Computed values

Ba3YHf2O9 (space group P-3m1)
functional: r2SCAN
Ba 5p orbital occupancy per atom: 5.9
DOS-weighted average of E − EF over occupied Ba 5p states: -10.73 eV
Y 4d orbital occupancy per atom: 1.3
DOS-weighted average of E − EF over occupied Y 4d states: -2.12 eV
Hf 5d orbital occupancy per atom: 1.8
DOS-weighted average of E − EF over occupied Hf 5d states: -2.56 eV

Al2Au8Zn3 (space group #65)
functional: r2SCAN
Au 5d orbital occupancy per atom: 9.7
DOS-weighted average of E − EF over occupied Au 5d states: -4.99 eV
Zn 3d orbital occupancy per atom: 10
DOS-weighted average of E − EF over occupied Zn 3d states: -7.89 eV
Al 3p orbital occupancy per atom: 2.6
DOS-weighted average of E − EF over occupied Al 3p states: -4.15 eV

C15H6F4Hg2N2O (space group #4)
functional: r2SCAN+rVV10
N 2p orbital occupancy per atom: 3.6
N 2p-band center vs. VBM (occupied states): -3.14 eV
H 1s orbital occupancy per atom: 0.7
H 1s-band center vs. VBM (occupied states): -5.39 eV
F 2p orbital occupancy per atom: 5.2
F 2p-band center vs. VBM (occupied states): -5.95 eV

Cl6PaTl2 (space group #14)
functional: r2SCAN+rVV10
Tl 6s orbital occupancy per atom: 2.0
Tl 6s-band center vs. VBM (occupied states): -5.21 eV
Tl 6p orbital occupancy per atom: 0.6
Pa 6d orbital occupancy per atom: 2.2
Pa 5f orbital occupancy per atom: 1.8
Pa 5f-band center vs. VBM (occupied states): -1.66 eV

CrSb2Zr5 (space group #140)
functional: r2SCAN
Sb 5p orbital occupancy per atom: 3.7
DOS-weighted average of E − EF over occupied Sb 5p states: -3.62 eV

Al2Au3NiZr2 (space group #156)
functional: r2SCAN
Zr 4d orbital occupancy per atom: 3.1
DOS-weighted average of E − EF over occupied Zr 4d states: -2.74 eV
Ni 3d orbital occupancy per atom: 8.9
DOS-weighted average of E − EF over occupied Ni 3d states: -2.08 eV
Au 5d orbital occupancy per atom: 9.5
DOS-weighted average of E − EF over occupied Au 5d states: -5.86 eV

Ag2BiSe4Y (space group #10)
functional: r2SCAN
Ag 4d orbital occupancy per atom: 9.9
Ag 4d-band center vs. VBM (occupied states): -3.56 eV
Y 4d orbital occupancy per atom: 1.7
Bi 6s orbital occupancy per atom: 2.0
Bi 6s-band center vs. VBM (occupied states): -10.71 eV
Bi 6p orbital occupancy per atom: 2.3

Br7In4 (space group #166)
functional: r2SCAN+rVV10
In 5s orbital occupancy per atom: 1.6
In 5s-band center vs. VBM (occupied states): -2.80 eV
In 5p orbital occupancy per atom: 1.0
Br 4p orbital occupancy per atom: 5.3
Br 4p-band center vs. VBM (occupied states): -1.95 eV

Ag2SrZn2 (space group #129)
functional: r2SCAN
Ag 4d orbital occupancy per atom: 9.9
DOS-weighted average of E − EF over occupied Ag 4d states: -5.16 eV
Zn 3d orbital occupancy per atom: 10
DOS-weighted average of E − EF over occupied Zn 3d states: -7.52 eV

BiK4La3S8 (space group #166)
functional: r2SCAN+rVV10
K 3p orbital occupancy per atom: 6.0
K 3p-band center vs. VBM (occupied states): -12.59 eV
La 5d orbital occupancy per atom: 1.7
La 4f orbital occupancy per atom: 0.2
La 4f-band center vs. VBM (occupied states): -0.71 eV
Bi 6s orbital occupancy per atom: 2.0

KLiBaZnF6 (space group F-43m)
functional: r2SCAN
F 2p orbital occupancy per atom: 5.8
F 2p-band center vs. VBM (occupied states): -2.13 eV

C12H13N3S (space group #2)
functional: r2SCAN+rVV10
S 3p orbital occupancy per atom: 3.8
S 3p-band center vs. VBM (occupied states): -3.16 eV

BaRh2Sn3 (space group #63)
functional: r2SCAN
Sn 5p orbital occupancy per atom: 2.8
DOS-weighted average of E − EF over occupied Sn 5p states: -3.42 eV

Hf6C3ON2 (space group C2/m)
functional: r2SCAN
N 2p orbital occupancy per atom: 4.2
DOS-weighted average of E − EF over occupied N 2p states: -5.35 eV

Co2NbTa2W (space group #42)
functional: r2SCAN
Co 3d orbital occupancy per atom: 7.8
DOS-weighted average of E − EF over occupied Co 3d states: -2.29 eV

C8H8Cu2N8 (space group P21/c)
functional: r2SCAN+rVV10
H 1s orbital occupancy per atom: 0.6
H 1s-band center vs. VBM (occupied states): -7.67 eV

Mn2O8PaRb3 (space group #5)
functional: r2SCAN+U
Pa 5f orbital occupancy per atom: 1.5
Pa 5f-band center vs. VBM (occupied states): -3.16 eV
O 2p orbital occupancy per atom: 4.9
O 2p-band center vs. VBM (occupied states): -3.31 eV

C6H15NO8 (space group #4)
functional: r2SCAN+rVV10
C 2p orbital occupancy per atom: 2.4
C 2p-band center vs. VBM (occupied states): -5.24 eV
H 1s orbital occupancy per atom: 0.5
H 1s-band center vs. VBM (occupied states): -5.83 eV
O 2p orbital occupancy per atom: 4.8
O 2p-band center vs. VBM (occupied states): -3.35 eV

AgAuSnSe4 (space group Imma)
functional: r2SCAN+rVV10
Ag 4d orbital occupancy per atom: 9.8
DOS-weighted average of E − EF over occupied Ag 4d states: -4.16 eV
Au 5d orbital occupancy per atom: 9.3
DOS-weighted average of E − EF over occupied Au 5d states: -4.91 eV
Sn 5s orbital occupancy per atom: 1.3
DOS-weighted average of E − EF over occupied Sn 5s states: -8.29 eV

Cl2CuN4S4 (space group #62)
functional: r2SCAN+rVV10
Cu 3d orbital occupancy per atom: 9.3
Cu 3d-band center vs. VBM (occupied states): -2.14 eV
N 2p orbital occupancy per atom: 3.8
N 2p-band center vs. VBM (occupied states): -3.55 eV
S 3p orbital occupancy per atom: 3.1
S 3p-band center vs. VBM (occupied states): -4.50 eV

Ga2MoRh3 (space group #123)
functional: r2SCAN
Mo 4d orbital occupancy per atom: 5.0
DOS-weighted average of E − EF over occupied Mo 4d states: -2.90 eV
Rh 4d orbital occupancy per atom: 8.3
DOS-weighted average of E − EF over occupied Rh 4d states: -3.23 eV
Ga 4s orbital occupancy per atom: 1.0
DOS-weighted average of E − EF over occupied Ga 4s states: -8.19 eV

Y4SbAs2Se (space group P2/m)
functional: r2SCAN+rVV10
Y 4d orbital occupancy per atom: 2.0
Sb 5s orbital occupancy per atom: 1.5
DOS-weighted average of E − EF over occupied Sb 5s states: -9.74 eV
Sb 5p orbital occupancy per atom: 3.9
DOS-weighted average of E − EF over occupied Sb 5p states: -2.75 eV
As 4s orbital occupancy per atom: 1.5

AuFe2La6 (space group #71)
functional: r2SCAN
La 5d orbital occupancy per atom: 2.3
DOS-weighted average of E − EF over occupied La 5d states: -1.36 eV
La 4f orbital occupancy per atom: 0.1
DOS-weighted average of E − EF over occupied La 4f states: -1.12 eV
Fe 3d orbital occupancy per atom: 6.7
DOS-weighted average of E − EF over occupied Fe 3d states: -2.35 eV

AgBa3S6U (space group #167)
functional: r2SCAN+rVV10
Ag 4d orbital occupancy per atom: 9.9
Ag 4d-band center vs. VBM (occupied states): -2.83 eV
Ba 5p orbital occupancy per atom: 6.0
Ba 5p-band center vs. VBM (occupied states): -12.34 eV
U 6d orbital occupancy per atom: 2.8
U 5f orbital occupancy per atom: 2.9